Calculated properties

According to DFT (LDA), the (010) surface of TiCoAl (space group Cmcm) (10.4 Å film) (remark: doubtful: it includes the strain energy of another functional's geometry) has a surface energy of 1.90 J/m².

According to DFT (LDA), Zr3S2Se4 (space group P3m1) (remark: doubtful: it includes the strain energy of another functional's geometry) has an energy of formation of -1.44 eV per atom.

According to DFT-r2SCAN, AlTi5 (space group Cmmm) has a lattice constant a of 4.073 Å, a lattice constant b of 12.26 Å, a lattice constant c of 4.052 Å, a density of 4.373 g/cm³, a mean distance to the nearest neighbour of 2.868 Å and a mean distance from Al to its 12 nearest neighbours of 2.872 Å.

According to DFT-HSE06, BiInMnZr6 (space group P-6) (remark: doubtful: it includes the strain energy of another functional's geometry) has an energy of formation of -0.08 eV per atom.

At the PBEsol+DMFT level, niobium substituting for tantalum (Nb_Ta) in monoclinic TaInO4 (1 in 4) shows a largest lasting moment of a d shell in the paramagnet of 0.000 μB and a largest instantaneous moment of a d shell of 1.353 μB.

According to r2SCAN+rVV10, germanium substituting for antimony (Ge_Sb) in RbSbF3Br (space group P-1) (1 in 6) has a net spin moment of the cell of 1 μB.

According to DFT-PBEsol, PtIrZr4 (space group P4/mcc) has a density of states within about 0.4 eV of the Fermi level of 1.168 states/eV per atom, a shear modulus (Hill average) of 34.38 GPa, a Young's modulus (Hill average) of 95.88 GPa, an elastic constant C11 of 202.0 GPa, an elastic constant C12 of 163.2 GPa and an elastic constant C13 of 99.42 GPa.

According to HSE12s, ZnV2N (space group R-3m) has a density of states within about 0.4 eV of the Fermi level of 0.519 states/eV per atom.

According to HSE06+D3, a sheet of WSTe (space group R3m) (1 layer) (remark: doubtful) has an ionization potential of 6.16 eV.

At the DFT-PBEsol level, the Co3Ge2 (10-11) surface (space group R-3m) (12.5 Å film) shows a net moment of 0.25 μB per atom.

According to DFT-PBEsol, a neutral Ag vacancy in Hf2Pd3Ag (space group P4mm) (24-atom cell) has a density of states within about 0.4 eV of the Fermi level of 0.483 states/eV per atom.

According to DFT-r2SCAN, the GaP (0001) surface (space group R-3m) (12.7 Å film) has a calculated band gap of 0.00 eV. Measurements on bulk GaP (zincblende, F-43m) find a band gap of 2.27 eV (300 K, indirect).

According to DFT-PBEsol, hafnium substituting for zirconium (Hf_Zr) (8-fold site) in AlCuNiZr (space group P-6m2) (1 in 8) has a substitution energy of 0.05 eV.

According to DFT-HSE06, the In2Ag2Ba (100) surface (space group P4/nmm) (4.8 Å film) (remark: doubtful: it includes the strain energy of another functional's geometry) has a surface energy of 0.62 J/m².

According to r2SCAN+SOC, a neutral vacancy on the antimony sublattice (V_Sb) in RhZr6Sb2 (space group P31m) (27-atom cell, from the pure elements) (remark: doubtful: it includes the strain energy of another functional's geometry) has a defect formation energy of 4.55 eV.

According to DFT-r2SCAN, gallium substituting for iron (Ga_Fe) (15-fold site) in Fe5Si3 (space group P63/mcm) (1 in 20) has a substitution energy of 1.05 eV.

According to DFT-r2SCAN, the (110) surface of Ba8ZnGa2 (space group C2/m) (11.0 Å film) has a work function of 2.24 eV.

At the mBEEF level, Hf2S3 (space group R-3) shows a density of states within about 0.4 eV of the Fermi level of 0.367 states/eV per atom.

According to DFT-HSE06, La3In2Ga2 (space group C2/m) has a calculated band gap of 0.00 eV.

At the DFT-HSE06 level, barium substituting for potassium (Ba_K) in CuKS (space group P63/mmc) (1 in 8) (remark: doubtful: it includes the strain energy of another functional's geometry) shows a substitution energy of 0.21 eV.

According to DFT-HSE06, the EuCl2 (010) surface (space group Pnma) (4.4 Å film) has an electron affinity of 1.87 eV.

According to DFT (LDA), neutral antisite zinc on the tellurium sublattice (Zn_Te) in ordered ZnSe0.75Te0.25 (space group I-42m) (32-atom cell, from the pure elements) (remark: doubtful: it includes the strain energy of another functional's geometry) has a defect formation energy of 4.96 eV.

According to DFT-PBEsol, neutral interstitial gold (Au_i) in Al3Au2Y (space group P6/mmm) (54-atom cell, from the pure elements) has a defect formation energy of -0.27 eV.

At the DFT-r2SCAN level, silicon substituting for indium (Si_In) (4-fold site) in In3O4 (space group I41/amd) (1 in 12) shows a substitution energy of -0.71 eV.